DFT results

When rhombohedral PtCu2Al (space group R-3m) is calculated with EAM (force field) (remark: doubtful: it relaxed to a cell whose proportions differ from the given one's by over 8%), the volume is 13.4 Å³/atom.